Computed values

a shorted capacitor of polar (Pca21) ZrO2 (001) between Ti-ended TiN(111) electrodes, 8 cation planes thick, rock-salt TiN strained to fit the film, abrupt single-domain model, polarization counted from cubic fluorite, with 1/2 O added and 1/2 H added for each outermost cation at its top interface, at the bottom electrode; LDA on r2SCAN+rVV10 geometries (remark: the same calculation in r2SCAN+rVV10 missed its lab check; a band edge is near the Fermi level in r2SCAN+rVV10, so carriers may spill into the film; electrons in the film probably pin an interface's barrier; includes any change in the interface's bonding); n-type SBH difference between polarization states (away from minus toward the electrode): 0.48 eV